{"compound": "Hf-Ti-Rh-Cu compound HfTiRhCu3", "space_group": "P4mm, no. 99", "method": "r2SCAN", "density of states within about 0.2 eV of the Fermi energy [states/eV per atom]": 0.439, "spin polarization near E_F [%]": 15.07, "largest on-site spin moment [μ_B]": 0.312}
{"compound": "Ni5GaP (nickel gallium phosphide)", "space_group": "P4/mmm, no. 123", "method": "PBEsol", "density of states within about 0.2 eV of the Fermi energy [states/eV per atom]": 0.186, "G_VRH [GPa]": 99.60, "VRH Young's modulus [GPa]": 258.3, "single-crystal elastic constant C11 [GPa]": 318.2, "single-crystal elastic constant C12 [GPa]": 163.6, "single-crystal elastic constant C13 [GPa]": 154.4}
{"compound": "Pt6SiSb", "space_group": "P4/mmm, no. 123", "method": "WC", "density of states within about 0.2 eV of the Fermi energy [states/eV per atom]": 0.646}
{"compound": "Ca-Au-Mg compound Ca5Au4Mg", "space_group": "P4/mmm, no. 123", "method": "HSE06", "density of states within about 0.2 eV of the Fermi energy [states/eV per atom]": 0.465}
{"compound": "Ba3Hg4Ge2 (barium mercury germanide)", "space_group": "C2/m, no. 12", "method": "WC", "density of states within about 0.2 eV of the Fermi energy [states/eV per atom]": 0.458}
{"compound": "PrPd2In", "space_group": "Fm-3m", "method": "PBEsol", "density of states within about 0.2 eV of the Fermi energy [states/eV per atom]": 2.401, "⟨v_F⟩ [10⁵ m/s]": 1.459, "spin polarization near E_F [%]": 75.38, "largest on-site spin moment [μ_B]": 1.878}
{"compound": "tetragonal Mo2B", "method": "LAK", "density of states within about 0.2 eV of the Fermi energy [states/eV per atom]": 0.607}
{"compound": "Zr-Ir-Rh-Ga compound Zr3Ir2RhGa3", "space_group": "P-62m, no. 189", "method": "HSE06", "density of states within about 0.2 eV of the Fermi energy [states/eV per atom]": 0.411}
{"compound": "Mg-Ta-Pd compound MgTaPd6", "space_group": "P4/mmm, no. 123", "method": "OFR2", "density of states within about 0.2 eV of the Fermi energy [states/eV per atom]": 0.471}
{"compound": "Ni5Mn2Sb (nickel manganese antimonide)", "space_group": "I4/mmm, no. 139", "method": "HSE06", "density of states within about 0.2 eV of the Fermi energy [states/eV per atom]": 0.323, "largest on-site spin moment [μ_B]": 4.102}
{"compound": "WC-type NbN", "method": "HSE12", "density of states within about 0.2 eV of the Fermi energy [states/eV per atom]": 0.021}
{"compound": "CdGeAs2", "space_group": "P-4m2, no. 115", "method": "r2SCAN", "density of states within about 0.2 eV of the Fermi energy [states/eV per atom]": 0.125, "G_VRH [GPa]": 25.99, "VRH Young's modulus [GPa]": 68.19, "single-crystal elastic constant C11 [GPa]": 92.40, "single-crystal elastic constant C12 [GPa]": 36.58, "single-crystal elastic constant C13 [GPa]": 47.62, "lab value": "CdGeAs2 (I-42d): shear modulus 28 GPa, Young's modulus 74 GPa"}
{"compound": "Nb-Cr-Ru compound Nb2CrRu", "space_group": "Fm-3m, no. 225", "method": "WC", "density of states within about 0.2 eV of the Fermi energy [states/eV per atom]": 0.504}
{"compound": "V3W5", "space_group": "Im-3m", "system": "-2.4% uniaxial strain along [111]", "method": "MS-B86bl", "density of states within about 0.2 eV of the Fermi energy [states/eV per atom]": 0.552}
{"compound": "Ta-W-Mo compound Ta3W3Mo2", "space_group": "Immm, no. 71", "method": "WC", "density of states within about 0.2 eV of the Fermi energy [states/eV per atom]": 0.477}
{"compound": "CuAg2SbTe4", "space_group": "I-4, no. 82", "method": "PBEsol", "density of states within about 0.2 eV of the Fermi energy [states/eV per atom]": 0.281}